First-principles data

ordered Co$_3$NiSi$_{0.5}$Ge$_{1.5}$ in Pm by DFT (r2SCAN) → magnetic moment 0.42 Bohr magnetons per atom
In$_3$Ga$_3$S$_3$Te$_2$Se, free-standing 2D crystal by hybrid DFT (HSE06) (remark: doubtful) → E$_{vac}$ − E$_{VBM}$ 6.07 eV
CsLaS$_2$ in R$\bar{3}$m, Cd$_{La}$, on 1 of 7 sublattice sites by DFT (PBEsol) → unit-cell parameter a 4.246 Å, cell length c 23.75 Å, mean distance between the dopant and its 6 nearest neighbours 2.787 Å, atomic volume change ΔΩ/Ω$_0$ -1.919 %
NbWMo$_2$S$_8$ in P3m1, neutral Va$_{Mo}$ (site 2 of 2), 36 atoms/cell by DFT-LDA → electronic density of states near the Fermi level (within about 0.4 eV) 0.432 states/eV per atom
ordered Ga$_{0.5}$Al$_{0.125}$In$_{0.375}$Sb in R3m by DFT-LDA → ΔH$_{mix}$ relative to GaAlSb$_2$ (R3m) and GaInSb$_2$ (R3m) 1.703 meV/atom
ordered Hf$_{0.5}$Ti$_{0.5}$N in P4/mmm, W$_{Hf}$, 25% W substitution by DFT (r2SCAN) → electronic density of states near the Fermi level (within about 0.4 eV) 0.347 states/eV per atom
ZrGa3 in I4/mmm, Nb substituting for Zr, 1 in 9 by DFT (PBEsol) → electronic density of states near the Fermi level (within about 0.4 eV) 0.281 states/eV per atom
ordered Al$_{0.75}$Ga$_{0.25}$P$_{0.75}$As$_{0.25}$ in Amm2 by DFT (PBEsol) → ω$_{max}$(Γ) of the simulation cell 428.1 cm-1, ΔH$_{mix}$ relative to Ga$_4$P$_3$As (Amm2) and Al$_4$P$_3$As (Amm2) -1.636 meV/atom